First-principles data

compound, space group, system, theory, remark, result
Ti5CN4, C2/m, -, LAK, doubtful: it includes the strain energy of another functional's geometry, formation enthalpy -1.67 eV/atom
ZrGe2N4, R3m, -1.5% uniaxial strain along [0001], PET-OMAD-S+D3(BJ) (machine-learned potential), -, energy relative to the unstrained structure 2.278 meV per atom; applied uniaxial stress (σ > 0 for tension) -4.346 GPa